Simulation summary

Calculations on SnSi11 (C222) with HSE yield a calculated widest gap near the Fermi level of 0.992 eV and a calculated gap between filled and empty levels of 0.992 eV.

Calculations on V_Si⁰ in Sc4Si3 (I-43d) (28-atom simulation cell) with r²SCAN yield a density of states within about 0.4 eV of the Fermi level of 0.668 states/eV per atom.

Calculations on the InAlPSb(11-20) surface (R3m) (4.2-Å-thick slab) with LDA yield an ionization energy of 5.53 eV.

With vdW-DF2, we obtain for the Pb2Sn4S3Se3(110) surface (P2/m) (3.6-Å-thick slab) an ionization energy of 4.80 eV.

Calculations on the SrMg5P4(11-20) surface (P-3m1) (8.4-Å-thick slab) with r²SCAN yield a surface energy of 0.93 J/m2.

With PBEsol0, we obtain for LiAl2In3S4Se4 (P-4) (remark: doubtful: it includes the strain energy of another functional's geometry) an energy of mixing from LiIn5S4Se4 and LiAl5S4Se4 in the P-42m structure of -10.43 meV/atom.

Calculations on the RuCo4Ni2(100) surface (I4mm) (6.3-Å-thick slab) with GGA-PBEsol (remark: doubtful: the cells may differ in a second way, such as a distortion that only some of them made, so their differences needn't come from the stated change) yield a work function of 4.61 eV.

With HSE, we obtain for Ruddlesden–Popper Sr3Ti2O7 (I4/mmm) a calculated widest gap near the Fermi level of 3.444 eV and a calculated gap between filled and empty levels of 3.444 eV. Experimentally, Sr3Ti2O7 (I4/mmm) has a band gap of 3.2 eV (layered perovskite).

Calculations on Cr substituting for Zn (site 3 of 3) in 6H-ZnS (P63mc) (1 in 18) with HSE (remark: doubtful) yield a calculated widest gap near the Fermi level of 1.658 eV. Experiment gives undoped ZnS (6H, P63mc) a band gap of 3.84 eV.

Calculations on Hf7TiSn4 (C2/m) with r²SCAN yield a density of 11.71 g/cm³, a mean distance to the nearest neighbour of 2.883 Å, a lattice constant a of 14.56 Å, a lattice constant b of 4.970 Å, a lattice constant c of 8.609 Å and a β of the conventional cell of 126.2 °.

Calculations on V_Pd⁰ (11-fold site) in MnPd5Si (P4/mmm) (pure-element reservoirs, 28-atom supercell) with MACE-MPA-0 (machine-learned potential) yield a defect formation energy of 1.58 eV.

Calculations on Al_Ga (next to 1 As and 3 Sb) in InGa3As3Sb (P3m1) (site fraction 1/12) with HSE yield a calculated widest gap near the Fermi level of 0.225 eV and a calculated gap between filled and empty levels of 0.225 eV.

With GGA-PBEsol, we obtain for Li5Sc3 (Cmmm) a bulk modulus of 29 GPa.

With GGA-PBEsol, we obtain for Cs4RbNaAs2 (Amm2) a volume of 41.5 Å³/atom.

Calculations on Cd_i⁰ in MgCd4S5 (I-4m2) (pure-element reservoirs, 30-atom supercell) with r²SCAN yield a defect formation energy of 3.14 eV.

Calculations on the B31 RhGe(001) surface (9.7-Å-thick slab) with GGA-PBEsol yield a mean distance to the nearest neighbour of 2.443 Å, a distance between the film's outermost nuclei of 8.546 Å and a shortest distance between two atoms of 2.434 Å.